Simulation summary

CH3CO adsorbed on Rh(100) by rev-vdW-DF2 -> shortest bond from adsorbate C to surface Rh 2.06 Å, shortest bond from adsorbate O to surface Rh 2.13 Å, C-H bond length within the adsorbate 1.10 Å, C-C bond length within the adsorbate 1.51 Å, C-O bond length within the adsorbate 1.35 Å